{"formula": "one Fe atom on free-standing monolayer 1H-WS2 with two neighbouring empty S columns", "case": "at the transition state for passing through", "xc": "r2SCAN+rVV10", "vertical distance from the sheet midplane [Å]": 0.00, "Bader charge of Fe [e]": -0.11, "Hirshfeld atomic spin moment, Fe [μ_B]": 2.00, "total spin magnetic moment [μ_B]": 2, "d_min(Fe–W) [Å]": 2.15, "E_def(sheet) [eV]": 2.79}
{"formula": "tungsten", "sg": "Im-3m", "case": "uniaxial tension along [111] superimposed on a constant hydrostatic pressure of 8 GPa, other stress components relaxed, stress and strain relative to the hydrostatic state", "xc": "r²SCAN", "remark": "not checked against measurements", "ideal tensile strength σ_ideal at the first Cauchy stress maximum [GPa]": 47.3, "nominal tensile strain at the stress maximum [%]": 25}
{"formula": "a-Al2O3", "case": "one Ar atom, diffusion bottleneck in one simulation cell, ring of 5 Al + 5 O, center 1.9 Å from the nearest unperturbed host atom, closest contact d(Ar–Al) = 2.46 Å", "xc": "PBE0-D3(BJ) on r2SCAN+rVV10 geometries", "remark": "not checked against measurements; a learned potential made the glass; bonds of the glass change", "overall permeation barrier along the optimal minimum-energy path (MEP) through the glass, referenced to the isolated gas species [eV]": 4.92, "diffusion barrier (highest point on the lowest-barrier path through the glass, relative to the lowest-energy site) [eV]": 3.79}
{"formula": "acetylacetone dissociation (Hacac* → acac* + H*) on Ir(111)", "case": "Hacac: acetylacetone (enol), acac: acetylacetonate", "xc": "harmonic transition-state theory on RPBE//rev-vdW-DF2", "remark": "the reactant is unbound in this method, so this means little", "log10 of the forward rate coefficient in s⁻¹ at 200 °C": 8.8, "log10 of the forward rate coefficient in s⁻¹ at 300 °C": 9.6, "log10 of the forward rate coefficient in s⁻¹ at 400 °C": 10.1}
{"formula": "reaction CpH* → (Cp)* + H* on Rh(111) precovered with 7.9 CO per nm²", "case": "cell cross-section 1.01 nm^2", "xc": "rev-vdW-DF2", "C–H distance in the transition state, breaking bond [Å]": 1.37, "absolute value of the transition-state imaginary frequency, frozen slab [cm^-1]": 387, "net Bader charge of the adsorbate at the transition state [e]": 0.24, "zero-point energy contribution to the forward activation barrier [eV]": -0.15}
{"formula": "Pca2_1 ZrO2:Ce (6.25% of cation sites) with the dopants placed in successive adjacent cation planes perpendicular to the polar phase's c axis", "case": "σ = 0, Zr30Ce2O64 supercell", "xc": "r2SCAN+rVV10", "ECN of Ce": 6.7, "average length of bonds to Ce [Å]": 2.262, "ECN of Zr": 6.7, "average length of bonds to Zr [Å]": 2.149, "ECN of O": 3.4, "average length of bonds to O [Å]": 2.153}
{"formula": "clean Ge(001)-2×1, with its top layer of Si", "case": "reaction SiH4(g) → SiH3* + H* (dissociative adsorption) at the two atoms of one dimer (bare Si and bare Si), 2.56 nm² cell", "xc": "rev-vdW-DF2//r2SCAN+rVV10", "remark": "r2SCAN+rVV10 missed its lab check on barriers", "activation energy from the adsorbed state [eV]": 0.27, "relative energy of the transition state (zero = separated reactants) [eV]": -0.03, "energy barrier of the reverse step [eV]": 1.89, "overall energy barrier (largest rise from any state to a later one) [eV]": 0.27}
{"formula": "Pca2₁ HfO2 with 12.5% Nd on cation sites, compensated by vacancies on 3.12% of O sites", "case": "unstressed, one Hf28Nd4O62 SQS, +P to −P along the lowest unconstrained path located, 32 f.u. switched", "xc": "GGA-PBEsol", "remark": "not checked against measurements; the polar phase is strongly distorted", "transition-state energy for polarization switching, relative to the initial polar state [meV per formula unit]": 64.4}
{"formula": "V_O + H near the interface of a-HfO2 on a-InGa3Zn2O8", "case": "1.0 angstroms inside the HfO2 (amorphous) from interface 1", "xc": "r²SCAN", "remark": "one site in one model; not checked against measurements", "binding energy of H relative to a free H atom (positive if bound), charge state +1 before and after binding [eV]": 3.67}
{"formula": "antipolar orthorhombic (Pbca) ZrO2 with C on 3.12% of the cation sites", "case": "stress-free, one quasi-random Zr31CO64 cell", "xc": "HSE06 on r2SCAN+rVV10 geometries", "remark": "not checked against measurements", "ΔE relative to the polar Pca2_1 phase [meV per formula unit]": -4.4}
{"formula": "cubic scandium oxide", "sg": "Ia-3", "case": "H interstitial, net charge +1 e", "xc": "r²SCAN", "remark": "such values missed their lab check", "O 1s binding energy shift relative to defect-free bulk in the initial-state approximation (single atom 1.0 Å from the defect centre) [eV]": 1.71, "O 1s binding energy shift relative to defect-free bulk in the initial-state approximation (single atom 1.7 Å from the defect centre) [eV]": 0.54, "O 1s binding-energy shift from the defect-free crystal in the initial-state approximation (average of 2 atoms 2.6 Å from the defect center) [eV]": 0.26, "O 1s binding energy shift relative to defect-free bulk in the initial-state approximation (single atom 2.8 Å from the defect centre) [eV]": 0.22, "O 1s binding energy shift relative to defect-free bulk in the initial-state approximation (single atom 3.2 Å from the defect centre) [eV]": 0.19, "O 1s binding energy shift relative to defect-free bulk in the initial-state approximation (single atom 3.3 Å from the defect centre) [eV]": 0.24}
{"formula": "bixbyite In2O3", "sg": "Ia-3", "case": "N on O's site next to N on O's site, charge +1, spin 1/2, about C2 symmetry, nucleus: O with 4 In at 2.11 to 2.24 Å, 2.92 Å from the atom with the most spin, mean of 2 alike", "xc": "HSE", "oxygen-17 quadrupole coupling constant (QCC) [MHz]": 1.08, "η": 0.75, "site spin magnetisation (Voronoi-cell integration) [electrons]": 0.005, "spin-up minus spin-down p occupation in the atom's PAW sphere [electrons]": 0.005}
{"formula": "gaseous i-C3F7OCH3", "case": "name: heptafluoroisopropyl methyl ether", "xc": "binary-encounter-Bethe (BEB) theory on Hartree-Fock orbitals with an ωB97M-V threshold", "remark": "not checked against measurements", "total electron-impact ionization cross section Q_ion(100 eV) [Å²]": 13.8, "total electron-impact ionization cross section Q_ion(200 eV) [Å²]": 12.9, "total electron-impact ionization cross section Q_ion(500 eV) [Å²]": 8.64, "total electron-impact ionization cross section Q_ion(1000 eV) [Å²]": 5.53}
{"formula": "SiGe (F-43m) with C replacing 3.7% of the Si atoms (8.7×10²⁰ cm⁻³)", "case": "ordered alloy, neutral dopants in a periodic supercell, undoped r2SCAN lattice parameters, without SOC", "xc": "LAK on r2SCAN geometries", "remark": "not checked against measurements", "position of the L conduction-band minimum relative to Ec before doping [eV]": 0.451}
{"formula": "α-quartz silica", "sg": "P3_221", "case": "complex formed by a P-for-Si substitution and a S-for-O substitution, charge -1, C1 symmetry, local vibrational mode: the 2nd highest of 2 found about its light atoms, mostly of atoms other than the defect's P, in a phonon gap", "xc": "PBEsol at r2SCAN's lattice", "remark": "its lab check passed, but had no case like this; further local modes may be missing", "harmonic wavenumber [cm^-1]": 908}
{"formula": "an isolated pair of neutral Li and Zn atoms", "case": "lowest electronic state found, relative to the separate atoms", "xc": "scalar-relativistic r2SCAN", "remark": "not checked against measurements", "V(r = 2.2 Å) [eV]": 0.148, "V(r = 2.4 Å) [eV]": -0.108, "V(r = 2.6 Å) [eV]": -0.223}